Computed values

Calculations on Mn<sub>2</sub>Fe<sub>3</sub>Co<sub>3</sub> (R-3m) with r2SCAN yield a density of states within about 0.4 eV of the Fermi level of 0.617 states/eV per atom, a spin polarisation near the Fermi level of -6.72 % and a largest spin moment on one atom of 3.035 μB.
With PBEsol, we obtain for ordered Zr<sub>0.5</sub>Ti<sub>0.5</sub>N (R-3m) a density of states within about 0.4 eV of the Fermi level of 0.392 states/eV per atom.